Task: estimate the r²SCAN result for triclinic ordered ZrMo1.5W0.5O8 in P1.
Answer: mean distance from W to its 5 nearest neighbours 1.884 Å

Task: estimate the r²SCAN result for orthorhombic ordered RhMo0.5W0.5O5 in Pmm2.
Answer: mean distance from W to its 5 nearest neighbours 1.903 Å